Within r²SCAN+rVV10, AcBiOTe₂ (R3̄m) is found to have a calculated energy gap of 1.2 eV. CsNO₂W (Pbcm) was studied in DFT (r2SCAN), where its calculated Eg^dir equals 3.19 eV. Within r²SCAN+rVV10, TlAlCr2O8 (C2/m) is found to have a heat of formation of -2.1 eV atom⁻¹. chalcopyrite GeP₂Zn (I4̄2d) was studied in DFT (r2SCAN), where its density equals 4.17 g/cm3, its energy relative to the most stable decomposition products equals -42 meV atom⁻¹ and its crystal binding energy relative to isolated atoms equals 3.32 eV atom⁻¹. Experimentally, it has a density of 4.17 g/cm³ (chalcopyrite). Within r²SCAN+rVV10, Cl₅NRbRe (P1̄) is found to have an atomic volume of 25 Å³/atom. Within DFT (r2SCAN), CGaN₂Ti₄ (P6₃/mmc) is found to have an atomic volume of 11 Å³/atom. Within r²SCAN+rVV10, Ba₃InN (Pm3̄m) is found to have a heat of formation of -0.5 eV atom⁻¹. Within a test of r²SCAN+U's magnetic order (no splitting calculated), γ-HMnO₂ is found to have a mean altermagnetic spin-splitting energy calculated with the HSE06 hybrid functional of 0.000 eV. Within r²SCAN+rVV10, Chevrel-phase CuMo₃S₄ (P1̄) is found to have a heat of formation of -0.7 eV atom⁻¹. Li2CeAs2 (P-3m1) was studied in DFT (r2SCAN), where its magnetic moment equals 0.0 μB/atom. KO₂Yb (P6₃/mmc) was studied in DFT-LDA, where its heat of formation equals -2.7 eV atom⁻¹. Within DFT (r2SCAN), LiMg (R3̄m) is found to have a magnetic moment of 0.0 μB/atom.